DFT results

Task: estimate the PBEsol result for RuSi₃O₈ in Immm, no. 71 (remark: not the ground state).
Answer: mean separation ⟨d⟩ between ruthenium and its 6 closest neighbors 1.938 angstrom